{"compound": "amorphous Si3N4, surface groups: 4.3 NH2/nm² + 4.3 NH/nm²", "system": "reaction [C2H3O2]* + Mo(CO)6 → [C2H3O2]Mo(CO)5* + CO at a full inhibitor layer of acetic acid (bound by AcOH + NH2* → C2H3O2* + NH3; 4.3 per nm²), 1.16 nm² cell, gas at 10 Pa", "method": "transition-state theory on ωB97M-V//r²SCAN+rVV10", "remark": "not checked against measurements; its edge-sharing tetrahedra may be unusually reactive; one patch of a glass that a learned potential made; the slab has a lower form; with estimated vibrations", "Arrhenius activation energy of the surface reaction starting from the adsorbed state at 250 °C [eV]": 1.32, "log10[k(250 °C)/s⁻¹] for the adsorbed precursor state reacting": -0.6, "log10(k_rev/s⁻¹) at 250 °C": 8.6, "log10 of the reactive sticking probability at 250 °C": -11.6}
{"compound": "methylated amorphous SiO2 (a model of SiOCH), with 2.8 Si-CH3 and 1.4 OH per nm²", "system": "reaction OH* + tBuCOOH → O2CtBu* + H2O (tBuCOOH = pivalic acid), 1.45 nm² cell, gas at 10 Pa", "method": "transition-state theory on r²SCAN+rVV10", "remark": "this method missed its lab check on sticking probabilities; one patch of a glass that a learned potential made; the slab may have a lower form", "Arrhenius activation energy of the surface reaction starting from the adsorbed state at 250 °C [eV]": 1.00, "log₁₀ of the Arrhenius prefactor for the surface reaction starting from the adsorbed state, in s⁻¹, at 250 °C": 12.1, "log10[k(250 °C)/s⁻¹] for the adsorbed precursor state reacting": 2.4, "log10(k_rev/s⁻¹) at 250 °C": 7.8, "log10 of the reactive sticking probability at 250 °C": -7.5}
{"compound": "amorphous Al2O3 with 7.2 OH per nm²", "system": "reaction [C6H6N]* + MoOCl4 → Cl* + [C6H6N]MoOCl3 at a full inhibitor layer of aniline (bound by aniline + OH* → C6H6N* + H2O; 4.5 per nm²), less one molecule per cell,, 1.11 nm² cell, gas at 10 Pa", "method": "transition-state theory on HSE06-D3(BJ)//r²SCAN+rVV10", "remark": "not checked against measurements; from a constrained structure, not a true saddle; its electronic state is in doubt; one patch of a glass that a learned potential made; the slab has a lower form; with estimated vibrations", "Arrhenius activation energy of the surface reaction starting from the adsorbed state at 400 °C [eV]": 0.67, "log10[k(400 °C)/s⁻¹] for the adsorbed precursor state reacting": 8.2, "log10 of the reactive sticking probability at 400 °C": 0.0}
{"compound": "bare ruthenium(0001)", "system": "reaction HfI4 → HfI3* + I* at a full inhibitor layer of butanal (bound by butanal → C4H7O* + ½ H2; 3.8 per nm²), 1.57 nm² cell, gas at 10 Pa", "method": "transition-state theory on r²SCAN+rVV10", "remark": "not checked against measurements; from a constrained structure, not a true saddle; the inhibitors move aside, over an unknown barrier; the rate leaves out the wait in a deeper state, so may be far too fast; the top may be a constrained point on the way into the layer; with estimated vibrations", "Arrhenius activation energy of the surface reaction starting from the adsorbed state at 250 °C [eV]": 0.35, "log₁₀ of the Arrhenius prefactor for the surface reaction starting from the adsorbed state, in s⁻¹, at 250 °C": 12.1, "log10[k(250 °C)/s⁻¹] for the adsorbed precursor state reacting": 8.7, "log10(k_rev/s⁻¹) at 250 °C": -10.5, "log10 of the reactive sticking probability at 250 °C": -4.2}